With DFT (r2SCAN), we obtain for hexagonal Mg3La3NiPd2 in No. 189 a density of states within about 0.2 eV of the Fermi level of 0.741 states/eV per atom. With MACE-MPA-0 (machine-learned potential), we obtain for rhombohedral Li5Ge in No. 155 (remark: doubtful: the cell is unstable against strain in DFT) a bulk modulus of 25 GPa. With DFT (r2SCAN), we obtain for orthorhombic NiAl2Cu3 in No. 47 a bulk modulus of 159 GPa. With DFT (r2SCAN), we obtain for rhombohedral VSe2 (vanadium diselenide) in No. 160 (at 0.5 GPa) a computed band gap of 0.20 eV. With DFT (PBEsol), we obtain for tetragonal Sr2Pt3ZnSb4 in No. 115 a lowest optical phonon at the zone centre (negative if imaginary) of -55.44 cm⁻¹. Calculations on trigonal Zn7HgSe7Te in No. 156 (+1% strain applied along the [0001] axis) with hybrid DFT (HSE06) yield a volume of 24.7 Å³/atom. With PBEsol+SOC, we obtain for Fe2RuB3 in R32 a density of states within about 0.2 eV of the Fermi level of 0.399 states/eV per atom. Calculations on tetragonal HgCoC4N4Se4 in No. 82 ((001)-plane biaxial strain: +0.8%) with PBEsol+DMFT yield a largest lasting moment of a d shell in the paramagnet of 2.786 μB and a largest instantaneous moment of a d shell of 2.838 μB. With DFT (PBEsol), we obtain for cubic NaAgMnH6 in No. 216 (remark: doubtful) a hole mass (harmonic mean over directions) of 0.545 m_e. Calculations on tetragonal Mg2Zr2AgPdIn2 in No. 115 with DFT (PBEsol) yield a density of states within about 0.2 eV of the Fermi level of 0.413 states/eV per atom. Calculations on tetragonal FePt6Pd in No. 139 with EAM (force field) yield a shear modulus (Hill average) of 75.58 GPa, a Young's modulus (Hill average) of 208.4 GPa, a highest zone-centre vibration of the computed cell of 199.8 cm⁻¹, a Poisson's ratio (Hill average) of 0.379, a longitudinal speed of sound in a polycrystal of 4.492 km/s and a transverse speed of sound in a polycrystal of 1.984 km/s. Calculations on orthorhombic NbRuSi in No. 62 with PET-OMat-S (machine-learned potential) yield a lowest optical phonon at the zone centre (negative if imaginary) of 103.1 cm⁻¹. With optB88-vdW, we obtain for tetragonal Ni12AlP3 in No. 123 ((100)-plane biaxial strain: +1.6%) a density of states within about 0.4 eV of the Fermi level of 0.775 states/eV per atom. With r²SCAN-L, we obtain for tetragonal Au4TeO5 in No. 107 a density of states within about 0.2 eV of the Fermi level of 0.298 states/eV per atom. With DFT (r2SCAN), we obtain for cubic Zr4Ru8SnGe3 in No. 221 an energy of formation of -0.66 eV/atom. With vdW-DF3-opt2, we obtain for orthorhombic lanthanum tantalate (+3% strain applied along the [100] axis) a computed band gap of 3.13 eV. With v2-sregTM, we obtain for Ta2N in P-31m (-0.75% biaxial strain in the (0001) plane) a density of states within about 0.2 eV of the Fermi level of 0.340 states/eV per atom. With PET-OMat-S (machine-learned potential), we obtain for tetragonal Sr2CuFeO3Se in No. 129 a volume of 16.0 Å³/atom. Calculations on trigonal Nb4Ta3Mo2 in No. 164 with DFT (PBEsol) yield a lowest optical phonon at the zone centre (negative if imaginary) of 83.65 cm⁻¹. Calculations on trigonal ZnO (zinc(II) oxide) in No. 156 (+2.4% strain along the [11-20] axis, no transverse cell relaxation) with DFT (PBEsol) yield a mean electron mass of 0.11 m_e. Measurements on unstrained ZnO (hexagonal (C6v), P63mc) find an electron mass of 0.28 m_e (single crystal). Calculations on trigonal Sn4Si3Ge in No. 156 ((0001) in-plane biaxial strain of +1.5%, no out-of-plane cell relaxation) with hybrid DFT (HSE06) yield a mean distance to the nearest neighbour of 2.511 Å, a shortest distance from Sn to its first shell of neighbours of 2.635 Å and a longest distance from Sn to its first shell of neighbours of 2.858 Å. Calculations on hexagonal Sc2NbB6 in No. 191 (+1.8% shear deformation between [11-20] and [1-100]) with DFT (r2SCAN) yield a density of states within about 0.2 eV of the Fermi level of 0.176 states/eV per atom, an energy relative to the unstrained cell of 2.575 meV/atom and a shear stress of 4.788 GPa. With PET-OMat-S (machine-learned potential), we obtain for monoclinic Ag8Cu in No. 12 ((100)-plane biaxial strain: +1.5%) a volume of 17.4 Å³/atom. Calculations on orthorhombic AuC6F5 in No. 63 with vdW-DF2 (remark: doubtful: it includes the strain energy of another functional's geometry) yield an energy of formation of -0.61 eV/atom. With DFT (r2SCAN), we obtain for monoclinic SrO2 (strontium peroxide) in No. 15 (+0.75% shear deformation between [010] and [001]) (remark: doubtful: the differences between the cells may be largely numerical noise or rounding) a hole mass (harmonic mean over directions) of 1.833 m_e. With HISS+SOC, we obtain for rhombohedral CClN in No. 160 a computed band gap of 8.14 eV. Calculations on rhombohedral Al7P2As2Sb3 in No. 160 with DFT (r2SCAN) yield a density of 3.654 g/cm³, a mean distance to the nearest neighbour of 2.476 Å, a lattice constant a of 4.122 Å, a lattice constant c of 70.97 Å and a mean distance from the Al site to its 4 nearest neighbours of 2.531 Å. Calculations on tetragonal In4AlP4As in No. 119 with MACE-MPA-0 (machine-learned potential) (remark: without LO-TO splitting) yield a top optical phonon of 384 cm-1. With DFT (LDA), we obtain for cubic CdNbF6 in No. 225 (same cell size and shape as PbNbF6) (remark: doubtful: the average over energy may be far from the value at the Fermi level itself, and can even change the other way) a density of states within about 0.2 eV of the Fermi level of 0.567 states/eV per atom. With DFT (PBEsol), we obtain for tetragonal Zr4NO in No. 113 a volume of 15.7 Å³/atom. With DFT (PBEsol), we obtain for cubic ScHfIrCo in No. 216 ((110)-plane biaxial strain: -1%) a volume of 15.7 Å³/atom. Calculations on monoclinic SiGe5N8 in No. 6 (+1.8% shear deformation between [001] and [010]) with hybrid DFT (HSE06) yield a computed band gap of 4.23 eV.